DFT results

Compound, Space group, System, Method, Shortest F-Cu distance [Å], Displacement of F off the lattice site [Å]
copper (Cu), "Fm-3m, no. 225", "W-F complex formed by replacing two Cu atoms with one W and one F, supercell of 108 sites, pair distance 2.07 Å, ideal sites 2.53 Å apart, 4 shared host neighbours", r2SCAN meta-GGA, 2.46, 0.35